When an O atom (neighbours In at 2.16 Å (which has 5 O), In at 2.18 Å (5 O), In at 2.29 Å (6 O), In at 2.32 Å (7 O)) in a-InGaZnO (In:Ga:Zn = 10:1:1) (quenched, defect-free, sample ID 2, 1 eV broadening applied, energy calibrant: measured ZnO peak) is calculated with r2SCAN with half a core hole (remark: such values missed their lab check; a learned potential made the glass), the onset energy of the oxygen K-edge NEXAFS spectrum at the 0.25 Mb level is 531.50 eV, the O K-edge absorption centroid position in the 528–548 eV window is 537.89 eV, the O K-edge XANES peak energy (peak 1 of 2) is 533.6 eV and the O K-edge NEXAFS peak energy (2nd peak out of 2) is 537.6 eV.
We ran r2SCAN with a full core hole on an O atom (neighbours Ga at 1.83 Å (which has 4 O), Ga at 1.88 Å (4 O), Zn at 2.07 Å (5 O); 3.77 Å from the defect) at an O vacancy (charge 0; the missing O was bonded to 1 In, 2 Ga and 1 Zn; nearest metals Zn at 1.5 Å, Ga at 1.7 Å, Ga at 2.3 Å, In at 2.4 Å and Ga at 3.7 Å) in amorphous InGaZnO4 of low density (5.53 g/cm³) (1 eV broadening, energy scale calibrated to ZnO's measured peak) (remark: such values missed their lab check; a learned potential made the glass) and found that its onset energy of the oxygen K-edge NEXAFS spectrum at the 0.25 Mb level is 532.16 eV, its O K-edge absorption centroid position in the 528–548 eV window is 538.36 eV, its O K-edge XANES peak energy (peak 1 of 2) is 535.0 eV and its O K-edge NEXAFS peak energy (2nd peak out of 2) is 539.9 eV.